According to r²SCAN, the (100) face of Cs2IrClBr5 (I4mm, tetragonal) (14.7-Å-thick slab) has an electron affinity of 6.0 eV.
At the r²SCAN level, the (010) face of CaZnAs (calcium zinc arsenide) (C2/m, monoclinic) (12.6-Å-thick slab) shows an electron affinity of 2.7 eV.
According to HSEsol, the (100) face of In2Ga3PAs4 (Imm2, orthorhombic) (8.2-Å-thick slab) has an electron affinity of 3.8 eV.
According to GGA-PBEsol, the (100) face of CdHgZnS3 (cadmium mercury zinc sulfide) (P21, monoclinic) (6.0-Å-thick slab) has an electron affinity of 4.0 eV.
At the optB88-vdW level, the (11-20) surface of CsLaSTe (R3m) (8.9 Å film) shows an electron affinity of 2.2 eV.
According to r²SCAN, the (11-20) face of CsSrBiBr6 (cesium strontium bismuth bromide) (P312, trigonal) (3.8-Å-thick slab) has an electron affinity of 3.8 eV.
At the v2-sregTM level, the (100) face of Pb3SeTe2 (Pmmn, orthorhombic) (8.9-Å-thick slab) shows an electron affinity of 3.8 eV.
According to vdW-DF3-opt1, the (100) surface of Mg2Sn2GeO8 (C2/m) (15.0 Å film) has an electron affinity of 3.9 eV.
At the TASK level, a 2D sheet of Ge2PtSe2Te2 (C2/m, monoclinic) (3-layer slab) shows an electron affinity of 4.5 eV.
At the HSE06+D3 level, a 2D sheet of GaS2 (gallium sulfide) (P-1, triclinic) (2-layer slab) shows an electron affinity of 3.5 eV.
According to HSE, the (010) face of ScBi2AlO6 (scandium bismuth aluminum oxide) (P21/c, monoclinic) (5.6-Å-thick slab) has an electron affinity of 2.6 eV.
According to r²SCAN+rVV10, the (110) surface of Ta2SnO6 (C2/m) (14.1 Å film) has an electron affinity of 2.8 eV.
According to r²SCAN, the (100) face of HgSe (mercury selenide) (Pmmn, orthorhombic) (4.3-Å-thick slab) has an electron affinity of 4.1 eV.
At the HSE level, the (101) surface of LiLuS2 (I41/amd) (9.5 Å film) shows an electron affinity of 2.9 eV.
At the r²SCAN level, the (100) face of ordered AlAs0.2Sb0.8 (Imm2, orthorhombic) (4.3-Å-thick slab) shows an electron affinity of 3.7 eV.
At the GGA-PBEsol level, the (100) face of CsRbSb2S4 (C2, monoclinic) (19.7-Å-thick slab) shows an electron affinity of 2.8 eV.